Calculated properties

AlN, neutral N vacancy in a sheet, 32-atom cell / LDA / work function Φ 2.86 eV
TaWGe2Si2 [Amm2], (010) surface, 4.6 Å film / LDA / work function Φ 4.76 eV